Computed values

rev-vdW-DF2 with spin-orbit coupling predicts that a 5-layer stack of WSe2 in AbA BcB CaC AbA BaB stacking (stacking written from the bottom layer up, anion sites capitalized) (remark: not checked against measurements) has a vacuum-aligned VBM at Γ (upper-side vacuum) of -5.071 eV, a proportion of the valence-band-edge state localised in layer 1 from the bottom of 1 %, a proportion of the valence-band-edge state localised in layer 2 from the bottom of 8 %, a proportion of the valence-band-edge state localised in layer 3 from the bottom of 32 %, a proportion of the valence-band-edge state localised in layer 4 from the bottom of 46 % and a proportion of the valence-band-edge state localised in layer 5 from the bottom of 13 %.
r2SCAN+rVV10 predicts that a 4-layer stack of BN in Ab Bc Ab Bc stacking (stacking written from the bottom layer up, anion sites capitalized) (remark: not checked against measurements) has a VBM at K relative to the vacuum level above of -5.976 eV, a proportion of the valence-band-edge state localised in layer 1 from the bottom of 97 %, a proportion of the valence-band-edge state localised in layer 2 from the bottom of 0.00 %, a proportion of the valence-band-edge state localised in layer 3 from the bottom of 3 %, a proportion of the valence-band-edge state localised in layer 4 from the bottom of 0.00 % and an E_CBM at M w.r.t. the vacuum above the top surface of -1.035 eV.
LDA predicts that the SnS-type SnSe monolayer (+1% in-plane biaxial strain, relaxed starting from a polar phase) (remark: not checked against measurements) has a valence band edge referenced to the upper vacuum level of -4.425 eV and a CBM energy referenced to the top-surface vacuum level of -3.741 eV.
rev-vdW-DF2 gives a 5-layer stack of MoS2 in AbA CaC AcA BaB AbA stacking (sites lettered from the bottom, anions in capitals) (remark: not checked against measurements) a valence band edge referenced to the upper vacuum level of -5.483 eV and a CBM energy referenced to the top-surface vacuum level of -4.557 eV.
optB86b-vdW gives an R-type H-MoTe2 homobilayer with AbA BcB registry (compressed along the stacking direction at 2 GPa, stacking written bottom first, anions in caps) (remark: not checked against measurements) a valence band edge referenced to the upper vacuum level of -4.843 eV and a CBM energy referenced to the top-surface vacuum level of -4.047 eV.
optB86b-vdW gives a WS2-on-WS2-on-MoS2 trilayer whose layers occupy AbA, BaB and AbA sites (registry given bottom first, anions in caps, strained to a shared lattice constant a) (remark: not checked against measurements) a valence band edge referenced to the upper vacuum level of -5.436 eV and a CBM energy referenced to the top-surface vacuum level of -4.343 eV.
LDA predicts that parallel bilayer PtS2 with AbC BcA stacking (stacking written from the bottom layer up, anion sites capitalized) (remark: not checked against measurements) has a valence band edge referenced to the upper vacuum level of -6.034 eV and a CBM energy referenced to the top-surface vacuum level of -4.941 eV.
PBEsol with spin-orbit coupling gives the SnS-type GeSe monolayer (+2% in-plane biaxial strain, relaxed starting from a polar phase) (remark: not checked against measurements) a valence band maximum relative to the vacuum above (at 0.79 of the way from Γ to X) of -4.631 eV and a conduction band minimum relative to the vacuum above (at 0.79 of the way from Γ to X) of -3.584 eV.
r2SCAN+rVV10 gives a 6-layer stack of WS2 in AbA BcB AbA BcB AbA BcB stacking (sites lettered from the bottom, anions in capitals) (remark: not checked against measurements) a vacuum-aligned VBM at Γ (upper-side vacuum) of -5.329 eV, a proportion of the valence-band-edge state localised in layer 1 from the bottom of 4 %, a proportion of the valence-band-edge state localised in layer 2 from the bottom of 18 %, a proportion of the valence-band-edge state localised in layer 3 from the bottom of 28 %, a proportion of the valence-band-edge state localised in layer 4 from the bottom of 31 % and a proportion of the valence-band-edge state localised in layer 5 from the bottom of 16 %.
optB86b-vdW gives 2L InSe in the parallel AbbA BccB structure (biaxial strain of +2%, stacking sequence read from the bottom up, capital letters denote anions) (remark: not checked against measurements) a valence band edge referenced to the upper vacuum level of -5.734 eV and a CBM energy referenced to the top-surface vacuum level of -5.008 eV.
optB86b-vdW predicts that a two-layer vdW heterostructure stacked AbA CbC with WSe2 beneath WSSe (Se-W-S from the bottom) (registry given bottom first, anions in caps, strained to a shared lattice constant a) (remark: not checked against measurements) has a valence band edge referenced to the upper vacuum level of -5.870 eV and a CBM energy referenced to the top-surface vacuum level of -4.464 eV.
rev-vdW-DF2 predicts that a single WSe2 layer (BcB) between a lower MoSe2 layer (AbA) and an upper MoSe2 layer (CbC) (registry given bottom first, anions in caps, strained to a shared lattice constant a) (remark: not checked against measurements) has a valence band edge referenced to the upper vacuum level of -5.214 eV and a CBM energy referenced to the top-surface vacuum level of -4.187 eV.
rev-vdW-DF2 predicts that a parallel bilayer of HfS2 on H-MoTe2 in AbA BcA stacking (registry given bottom first, anions in caps, strained to a shared lattice constant a) (remark: not checked against measurements; rough, as the gap is nearly or fully closed) has a valence band edge referenced to the upper vacuum level of -5.438 eV and a CBM energy referenced to the top-surface vacuum level of -5.427 eV.
rev-vdW-DF2 gives 6L MoSe2 (AbA/BcB/AbA/BcB/AbA/BcB) (stacking written from the bottom layer up, anion sites capitalized) (remark: not checked against measurements) a valence band edge referenced to the upper vacuum level of -5.240 eV and a CBM energy referenced to the top-surface vacuum level of -4.351 eV.
HSE06 on r2SCAN+rVV10 geometries gives a stack of α-In2Se3-type In2S3 (fourfold side down), α-In2Se3-type In2S3 (fourfold side up) and α-In2Se3-type In2S3 (fourfold side up) (bottom to top) in AbBcA BaCcB CbAaC stacking (sites lettered from the bottom, anions in capitals) (remark: not checked against measurements) a valence band edge vs. the vacuum level above the top surface (at 0.39 of the way along Γ→K) of -4.289 eV, a proportion of the valence-band-edge state localised in layer 1 from the bottom of 50 %, a proportion of the valence-band-edge state localised in layer 2 from the bottom of 50 %, a proportion of the valence-band-edge state localised in layer 3 from the bottom of 0.00 %, a CBM at Γ vs. vacuum (top surface) of -3.954 eV and a layer 1 contribution to the CBM (layers counted from the bottom) of 0.00 %.
HSE06 on r2SCAN+rVV10 geometries gives the NbOI2-type NbOCl2 monolayer (at +4% strain along the metal-oxygen chain axis with the other axis held, relaxed from a polar start) (remark: not checked against measurements) a VBM at S relative to the vacuum level above of -6.690 eV and an EC(Y) − E_vac,top of -4.464 eV.
rev-vdW-DF2 gives a 3-layer stack of GaS in AbbA BccB AbbA stacking (sites lettered from the bottom, anions in capitals) (remark: not checked against measurements) a valence band edge referenced to the upper vacuum level of -5.985 eV and a CBM energy referenced to the top-surface vacuum level of -4.141 eV.
r²SCAN predicts that monolayer α-In2Se3 (-4% in-plane biaxial strain, relaxed starting from a polar phase, metal coordination number 4 in the lower sublayer and 6 in the upper) (remark: not checked against measurements; another form is lower than the polar one) has a valence band edge referenced to the upper vacuum level of -6.418 eV and a CBM energy referenced to the top-surface vacuum level of -5.179 eV.
HSE06 on r2SCAN+rVV10 geometries gives SnS-type monolayer SnS (uniaxial strain ε = +4% (zigzag), other in-plane axis fixed, optimized from a polar initial guess) (remark: not checked against measurements) a vacuum-aligned VBM at Γ (upper-side vacuum) of -5.231 eV and a conduction band minimum relative to the vacuum above (at 0.79 of the way from Γ to X) of -2.932 eV.
optB86b-vdW predicts that an antiparallel bilayer of CdBr2 on InSe in AbbA CbA stacking (sites lettered from the bottom, anions in capitals, strained to a common lattice) (remark: not checked against measurements) has a valence band edge referenced to the upper vacuum level of -6.051 eV and a CBM energy referenced to the top-surface vacuum level of -4.557 eV.
rev-vdW-DF2 with spin-orbit coupling gives a two-layer heterojunction with InSe above and polar α-In2Se3 below (1×1 InSe on the octahedral side of a 1×1 polar layer, the latter strained to match with its dipole pointing away from the interface) (remark: not checked against measurements) a valence band edge vs. the vacuum level above the top surface (at 0.27 of the way along Γ→K) of -5.931 eV, a proportion of the valence-band-edge state localised in layer 1 from the bottom of 25 %, a proportion of the valence-band-edge state localised in layer 2 from the bottom of 75 %, a CBM at Γ vs. vacuum (top surface) of -5.475 eV, a layer 1 contribution to the CBM (layers counted from the bottom) of 78 % and a layer 2 contribution to the CBM (layers counted from the bottom) of 22 %.
rev-vdW-DF2 with spin-orbit coupling gives the ML WS2/ML Al2Se3 vdW heterostructure (Al2Se3 in the polar α-In2Se3 phase) (commensurate 2×2/√3×√3 heterobilayer, twist angle 30°, strain applied to the polar layer, whose dipole points away from WS2 on its 6-fold coordinated face) (remark: not checked against measurements) a valence band maximum relative to the vacuum above (at K in the supercell's folded zone) of -5.733 eV, a proportion of the valence-band-edge state localised in layer 1 from the bottom of 0.00 %, a proportion of the valence-band-edge state localised in layer 2 from the bottom of 100 %, a conduction band minimum relative to the vacuum above (at M in the supercell's folded zone) of -4.978 eV, a layer 1 contribution to the CBM (layers counted from the bottom) of 98 % and a layer 2 contribution to the CBM (layers counted from the bottom) of 2 %.
rev-vdW-DF2 with spin-orbit coupling gives an AbA BaC-stacked antiparallel heterobilayer of MgCl2 on H-MoTe2 (registry given bottom first, anions in caps, strained to a shared lattice constant a) (remark: not checked against measurements) a VBM at K relative to the vacuum level above of -4.836 eV, a proportion of the valence-band-edge state localised in layer 1 from the bottom of 100 %, a proportion of the valence-band-edge state localised in layer 2 from the bottom of 0.00 %, an EC(K) − E_vac,top of -3.901 eV, a layer 1 contribution to the CBM (layers counted from the bottom) of 100 % and a layer 2 contribution to the CBM (layers counted from the bottom) of 0.00 %.
rev-vdW-DF2 with spin-orbit coupling gives double-layer MoSi2N4 with no interlayer rotation and AbBcBbA BcCaCcB stacking order (stacking written from the bottom layer up, anion sites capitalized) (remark: not checked against measurements) a vacuum-aligned VBM at Γ (upper-side vacuum) of -5.434 eV, a proportion of the valence-band-edge state localised in layer 1 from the bottom of 91 %, a proportion of the valence-band-edge state localised in layer 2 from the bottom of 9 %, an EC(K) − E_vac,top of -3.836 eV, a layer 1 contribution to the CBM (layers counted from the bottom) of 0.00 % and a layer 2 contribution to the CBM (layers counted from the bottom) of 100 %.
LDA gives a CuInP2S6-type monolayer of CuInP2Se6 (relaxed from a polar start, dipole pointing up) (remark: not checked against measurements) a valence band edge referenced to the upper vacuum level of -5.522 eV and a CBM energy referenced to the top-surface vacuum level of -4.549 eV.
r2SCAN+rVV10 predicts that an antiparallel bilayer of CdI2-type PbCl2 on InSe in AbbA BaC stacking (registry given bottom first, anions in caps, strained to a shared lattice constant a) (remark: not checked against measurements) has a valence band edge vs. the vacuum level above the top surface (at 0.19 of the way along Γ→K) of -6.089 eV, a proportion of the valence-band-edge state localised in layer 1 from the bottom of 96 %, a proportion of the valence-band-edge state localised in layer 2 from the bottom of 4 %, a CBM at Γ vs. vacuum (top surface) of -4.355 eV, a layer 1 contribution to the CBM (layers counted from the bottom) of 91 % and a layer 2 contribution to the CBM (layers counted from the bottom) of 9 %.
rev-vdW-DF2 gives a parallel heterobilayer of SnSe2 on HfSe2 with AbC BcA stacking (registry given bottom first, anions in caps, strained to a shared lattice constant a) (remark: not checked against measurements) a valence band edge referenced to the upper vacuum level of -5.890 eV and a CBM energy referenced to the top-surface vacuum level of -5.471 eV.
rev-vdW-DF2 with spin-orbit coupling predicts that monolayer SnS2 on monolayer HfS2 in antiparallel AbC AcB stacking (registry given bottom first, anions in caps, strained to a shared lattice constant a) (remark: not checked against measurements) has a vacuum-aligned VBM at Γ (upper-side vacuum) of -6.506 eV, a proportion of the valence-band-edge state localised in layer 1 from the bottom of 99 %, a proportion of the valence-band-edge state localised in layer 2 from the bottom of 1 %, an E_CBM at M w.r.t. the vacuum above the top surface of -5.424 eV, a layer 1 contribution to the CBM (layers counted from the bottom) of 2 % and a layer 2 contribution to the CBM (layers counted from the bottom) of 98 %.
rev-vdW-DF2 with spin-orbit coupling predicts that bilayer HfSe2 (antiparallel, AbC AcB stacking) (compressed along the stacking direction at 4 GPa, stacking written bottom first, anions in caps) (remark: not checked against measurements) has a vacuum-aligned VBM at Γ (upper-side vacuum) of -5.388 eV, a proportion of the valence-band-edge state localised in layer 1 from the bottom of 69 %, a proportion of the valence-band-edge state localised in layer 2 from the bottom of 31 %, an E_CBM at M w.r.t. the vacuum above the top surface of -5.155 eV, a layer 1 contribution to the CBM (layers counted from the bottom) of 18 % and a layer 2 contribution to the CBM (layers counted from the bottom) of 82 %.
optB86b-vdW gives a bilayer of WSSe (Se-W-S from the bottom) on MoSSe (S-Mo-Se from the bottom) in AbA CaC stacking (registry given bottom first, anions in caps, strained to a shared lattice constant a) (remark: not checked against measurements) a valence band edge referenced to the upper vacuum level of -5.893 eV and a CBM energy referenced to the top-surface vacuum level of -4.530 eV.
LDA predicts that an AbA-BaB-stacked bilayer of Janus H-WSTe (S-W-Te, bottom to top) on MoSe2 (registry given bottom first, anions in caps, strained to a shared lattice constant a) (remark: not checked against measurements) has a valence band edge referenced to the upper vacuum level of -3.867 eV and a CBM energy referenced to the top-surface vacuum level of -3.317 eV.
LDA predicts that a bilayer of α-In2Se3-type Ga2S3 (fourfold side down) in AbBcA BcCaB stacking (stacking written from the bottom layer up, anion sites capitalized) (remark: not checked against measurements) has a valence band edge referenced to the upper vacuum level of -6.925 eV and a CBM energy referenced to the top-surface vacuum level of -6.645 eV.